Calculated properties

Compound & System & Theory & Remark & net per-cycle W growth at 100 °C [atoms/nm²] & net per-cycle W growth at 200 °C [atoms/nm²] & net per-cycle W growth at 300 °C [atoms/nm²] & net per-cycle W growth at 400 °C [atoms/nm²] \\
\hline
thermal ALD of W on W(110) from WF6, then CH3OH & doses: 10 Pa for 2 s then 100 Pa for 10 s, with 5 s purges & a mean-field microkinetic model on optB88-vdW//rev-vdW-DF2 (worse than guessing on published processes) & this model missed its lab check; saturation is unsure, as dense layers rebuild the surface; no growth of W, with solid C favoured; that may be false, as this functional puts deposition too far uphill & 0.00 & 0.00 & 0.00 & 0.00 \\